CaTi2GeO6 (Fm-3m) by SevenNet-l3i5 (machine-learned potential) → compression modulus 191 GPa
ordered Al0.75In0.25N (R-3m), 20 GPa by PBEsol → atomic volume 8.7 Å³/atom
ordered Cd0.5Zn0.5Se0.5Te0.5 (R3m), biaxial ε∥ = +2.4%, (10-10) plane by LDA → E_strain 8.115 meV per atom, average of the two in-plane principal stresses (tension taken as positive) 1.984 GPa
ZrSe2 (P-3m1), uniaxial [1-100] strain of +1% by GFN1-xTB (tight binding) (remark: doubtful: it relaxed to a cell whose proportions differ from the given one's by over 8%) → lowest zone-centre optic mode frequency (negative when imaginary) 123.8 1/cm
Zn3PSb (P3m1), at 2 GPa by MACE-MPA-0 (machine-learned potential) → atomic volume 19.3 Å³/atom
Sn3N4 (I-43d) by PBE → compression modulus 82 GPa [expt.: Sn3N4 (γ, spinel, Fd-3m): bulk modulus = 149 GPa (equation of state)]
TaW5 (Cmmm) by PBE → computed E_gap 0.00 eV
ordered InSe0.5S0.5 (P-3m1) by PBE+D3(BJ) (remark: without LO-TO splitting) → top zone-centre optical mode 274 1/cm